[HSE06] Sr5Se3STe in Cm (remark: doubtful: it includes the strain energy of another functional's geometry): energy of mixing from Sr5Se4Te and Sr5S4Te in the I4/m structure = 3.189 meV/atom
[AM05] monoclinic Sr₅SeS₃Te in Cm, No. 8 (remark: doubtful: it includes the strain energy of another functional's geometry): energy of mixing from Sr5Se4Te and Sr5S4Te in the I4/m structure = 3.089 meV/atom